Computed values

Li2CN2 in I4/mmm by GGA-PBEsol => static dielectric constant ε_0 5
α-MoTe2 by vdW-DF3-opt2 => reciprocal of the direction-averaged inverse hole effective mass 1.355 mₑ